Calculated properties

Within r²SCAN, neutral antisite cobalt on the aluminum sublattice (next to 6 Al and 4 Co) in tetragonal ScCo4Al8 [I4/mmm, #139] (26-atom cell) is found to have an average nearest-neighbor outward relaxation at the defect site of -0.066 angstrom and a maximum host-atom displacement Δr_max of 0.189 angstrom.